Q: What does r2SCAN give for Ba1 Hg1 Pd2 Pt6 Si8 (P1)?
A: The V/N is 18 Å3/atom.

Q: What does r2SCAN give for Al5 Ga1 In5 O18 Sc1 (Cm)?
A: The shear modulus μ is 72 GPa and the Young's modulus is 189 GPa.

Q: What does r2SCAN give for yttrium(III) sulfate (R-3c)?
A: The bulk modulus B is 49 GPa.

Q: What does r2SCAN give for the (41-50) surface of Pt4 Re3 (P6_3/m)?
A: The γ_surf is 2.4 J/m².

Q: What does r2SCAN give for Nb4 S4 Ta1 (I4/m)?
A: The shear modulus μ is 67 GPa and the Young's modulus is 175 GPa.

Q: What does HSE06 give for Cs2 K7 Sb3 (P-3m1)?
A: The theoretical energy gap is 1.6 eV.

Q: What does r2SCAN give for Hf2 O10 Pb3 (P2_1/c)?
A: The total magnetic moment per atom is 0.0 Bohr magnetons per atom.

Task: estimate the r2SCAN+rVV10 result for AgHfF7 (P21).
Answer: shear modulus μ 25 GPa and Young's modulus 64 GPa

Task: estimate the r2SCAN+U result for Bi24 Cu7 Fe1 O48 (C2).
Answer: density 8.52 g cm⁻³ and E_compound − E_competing phases 80 meV atom⁻¹

Task: estimate the r2SCAN result for the (021) surface of H7 Na1 Rh2 (Cmmm).
Answer: γ_surf 0.7 J/m²

Q: What does r2SCAN give for BiHf4Zr3O16 (P1)?
A: The bulk modulus B is 192 GPa.

Task: estimate the r2SCAN result for C3 U1 Zr2 (Fddd).
Answer: total magnetic moment per atom 0.0 Bohr magnetons per atom

Task: estimate the DD-r2SCANH with spin-orbit coupling result for lithium telluride (Pnma).
Answer: theoretical energy gap 3.6 eV

Task: estimate the r2SCAN+rVV10 result for PdRuTe4 (P21/c).
Answer: density 8.55 g cm⁻³, E_compound − E_competing phases 50 meV atom⁻¹, cohesive energy 3.86 eV atom⁻¹ and electronic density of states at the Fermi level N(E_F) 0.71 per eV per atom

Q: What does r2SCAN give for Au3 Co3 Hg1 Sn4 (C2/m) (remark: the magnetic order is undecided)?
A: The maximum atomic magnetic moment μ_max is 0.62 Bohr magnetons, the J_s is 0.00 T, the absolute DOS spin polarization at E_F is 0.00 % and the E(lowest non-FM order) − E(FM) is -3 meV per magnetic atom.

Q: What does r2SCAN give for Ac1 Al2 (Fd-3m) (elements: metals)?
A: The lowest E_f (antisite pair) is 3.18 eV.